DFT results

OFR2 predicts that an O atom occupying a N lattice site in cubic Zr4N in #221 (substituted fraction x = 1/8) (remark: doubtful: it includes the strain energy of another functional's geometry) has a substitutional energy of -1.92 eV. GGA-PBEsol predicts that a Cd atom occupying a Cu lattice site (site 1 of 3) in orthorhombic La2AuCu4Sn3 in #21 (substituted fraction x = 1/12) has a substitutional energy of 0.19 eV. r²SCAN gives a La atom occupying a Sr lattice site in orthorhombic strontium scandate (SrSc2O4) in #63 (substituted fraction x = 1/6) a substitutional energy of -0.17 eV. HSE06 gives Pt substituting for Au (next to 6 Au and 6 Cu) in Au7Cu2 in P-31m (1 in 21) (remark: doubtful) a substitutional energy of -0.31 eV. r²SCAN+D3(BJ) predicts that a Bi atom occupying a Te lattice site in tetragonal RbK2TeH in #123 (substituted fraction x = 1/8) has a substitutional energy of 2.83 eV. SCAN+rVV10 predicts that In substituting for Pd in BaLa2PdO5 in P4/mbm (1 in 4) (remark: doubtful: it includes the strain energy of another functional's geometry) has a substitutional energy of 1.24 eV. r²SCAN gives a P atom occupying a B lattice site in rhombohedral Ba2Pd6BAs in #166 (substituted fraction x = 1/4) a substitutional energy of -1.29 eV. SevenNet-l3i5 (machine-learned potential) predicts that Br substituting for S in 1T-NbS2 in P-3m1 (1 in 18) (remark: doubtful: it includes the strain energy of another functional's geometry) has a substitutional energy of -0.30 eV. HSE06 predicts that a Ru atom occupying an Au lattice site in tetragonal Nb3Au2 in #139 (substituted fraction x = 1/10) has a substitutional energy of 0.25 eV. r²SCAN gives a P atom occupying a Ge lattice site (next to 4 Si) in monoclinic ordered Ge0.25Si0.75 in #6 (substituted fraction x = 1/8) a substitutional energy of 0.23 eV. AM05 gives an In atom occupying an Al lattice site (next to 4 Al, 2 Nb and 6 Ti) in orthorhombic Ti2NbAl3 in #65 (substituted fraction x = 1/18) (remark: doubtful: it includes the strain energy of another functional's geometry) a substitutional energy of 0.57 eV. HSE06 predicts that a Co atom occupying a Ni lattice site in tetragonal VNi in #129 (substituted fraction x = 1/16) has a substitutional energy of 0.68 eV. SG4 gives an In atom occupying a Cd lattice site (site 4 of 4) in monoclinic ordered Cd0.5Zn0.5O in #8 (substituted fraction x = 1/8) a substitutional energy of -1.00 eV. LDA gives a Mg atom occupying a Ge lattice site in tetragonal Hf2Ge in #140 (substituted fraction x = 1/8) (remark: doubtful: it includes the strain energy of another functional's geometry) a substitutional energy of 3.29 eV. revTPSS gives Al substituting for B in TaMo2B2 in P4/mbm (1 in 12) (remark: doubtful: it includes the strain energy of another functional's geometry) a substitutional energy of 2.03 eV. r²SCAN predicts that B substituting for Ga (next to 1 As and 3 P) in InGa3P3As in Amm2 (1 in 12) has a substitutional energy of 1.58 eV. r²SCAN predicts that a Sb atom occupying a Ge lattice site (site 2 of 3) in monoclinic ordered Sn0.4Ge0.6 in #12 (substituted fraction x = 1/18) has a substitutional energy of 0.37 eV. GGA-PBEsol gives a Fe atom occupying a Pt lattice site in tetragonal Ir3Pt in #123 (substituted fraction x = 1/8) a substitutional energy of -0.39 eV. HSE06 gives a Mo atom occupying a Cu lattice site in spinel GeCu2O4 (substituted fraction x = 1/8) (remark: doubtful: it includes the strain energy of another functional's geometry) a substitutional energy of 0.01 eV. optB86b-vdW predicts that a Hf atom occupying a Nb lattice site in A15 Nb3Si in #223 (substituted fraction x = 1/24) (remark: doubtful: it includes the strain energy of another functional's geometry) has a substitutional energy of 0.31 eV. SOGGA11 predicts that a Ru atom occupying a Pt lattice site in hexagonal Pt2B in #194 (substituted fraction x = 1/16) has a substitutional energy of 0.18 eV. r²SCAN predicts that a Ru atom occupying a Rh lattice site in trigonal Hf3RhCu2Al3 in #157 (substituted fraction x = 1/6) has a substitutional energy of 0.99 eV. optB88-vdW gives a Br atom occupying a S lattice site in monoclinic BSF in #11 (substituted fraction x = 1/16) (remark: doubtful: this method may have relaxed the cell to another structure than the given one) a substitutional energy of 2.17 eV. GGA-PBEsol predicts that an Y atom occupying a Sn lattice site in tetragonal manganese distannide (MnSn2) in #140 (substituted fraction x = 1/16) (remark: doubtful) has a substitutional energy of -0.72 eV.